When intermetallic TbCuAl (P-62m) is calculated with r²SCAN, the spectral width of the hyperbolic region is 0.00 eV, the C* (CIE L*C*h) is 0.0, the CIE 1976 lightness (L*) is 78, the CIELAB a* is 0.00, the yellowness (b*) is 0.0 and the smallest principal value of ħω_p is 3.20 eV.